Calculated properties

We ran RPBE//rev-vdW-DF2 on the loss of one H atom from adsorbed HCHO to the Mo(110) surface, leaving HCO* and H* and found that its activation barrier from the adsorbed reactant is 0.42 eV and its energy of the transition state relative to the gas-phase reactant is -1.15 eV.

When the loss of one H atom from adsorbed CH3C(C)CH3 to the Ru(10-15) surface, leaving CH3C(C)CH2* and H* is calculated with r2SCAN+rVV10//rev-vdW-DF2 (remark: the same calculation in rev-vdW-DF2 missed its lab check), the activation barrier from the adsorbed reactant is 0.04 eV.